Simulation summary

Formula  Symmetry  Functional  Reflectance at 589 nm [%]  Real part of the complex refractive index at 589 nm  k at 589 nm  Real part of the complex refractive index at 193 nm  k at 193 nm
Hf4AlC3  P63/mmc  PBEsol  47.55  2.999  2.623  1.937  1.766